Calculated properties

bare WC(0001), ending in W, ordered monolayer of the phosphonic acid C10H6F17O3P (R-PO(OH)2 → RPO3H* + ½ H2, R = 1H,1H,2H,2H-perfluorodecyl), 2.28 molecules per nm², 1 per cell
functional: optB88-vdW on rev-vdW-DF2 geometries
remark: not checked against measurements; noisy by about 0.05 eV
work function of the unfunctionalized surface: 5.10 eV

cubic AlCo(211) surface in Pm$\bar{3}$m, #221, 16.1 Å slab, with a stepped cut in a cell of 4.88 × 7.98 Å, for the Co atom 1.17 Å below the outermost atom
functional: r2SCAN
q$_{Bader}$: -1.79 e
d$_{min}$(Co-Al): 2.363 Å